Computed values

compound; symmetry; method; result
Bi3AuSe2; P-3m1; r2SCAN+rVV10; "closest Bi–Au contact distance 2.85 angstrom; closest Bi–Se contact distance 2.86 angstrom"
Ca2TiSn2O8; C2/m; r2SCAN shifted to the HSE06 gap; "index of refraction at 32° to the a-axis for a wavelength of 589 nm 1.90; refractive index for 589 nm light polarised parallel to the b-axis 1.98; refractive index (589 nm, 13° from c) 2.01"
BaZn2Ge2; I4/mmm; r2SCAN; "stiffness matrix element C11 109 GPa; stiffness matrix element C12 30.4 GPa; stiffness matrix element C13 40.3 GPa; stiffness matrix element C33 94.4 GPa; stiffness matrix element C44 45.4 GPa; stiffness matrix element C66 42.1 GPa"
Ba3Pd2Sb3; Cmcm; r2SCAN+rVV10; E_f -1.01 eV per atom
Ca2IrGa7; P-4m2; r2SCAN; volume per atom 18.9 Å³ per atom
LaCuZnFeO6; Pc; r2SCAN+U; "stiffness matrix element C11 288 GPa; stiffness matrix element C12 116 GPa; stiffness matrix element C13 111 GPa; stiffness matrix element C22 272 GPa; stiffness matrix element C23 93.6 GPa; stiffness matrix element C33 116 GPa"
CaMnMo2O8; I-4m2; r2SCAN+U; "effective mass of conduction electrons within the a–b plane 1.7 m₀; electron effective mass along the c axis 1.4 m₀"
PbO; Cmcm; r2SCAN+rVV10; "Pb 6s orbital occupancy per atom 1.7; Pb 6s-band center vs. VBM (occupied states) -6.25 eV; Pb 6p orbital occupancy per atom 1.2; Pb 6p-band center vs. VBM (occupied states) -2.93 eV; O 2p orbital occupancy per atom 4.9; O 2p-band center vs. VBM (occupied states) -2.50 eV"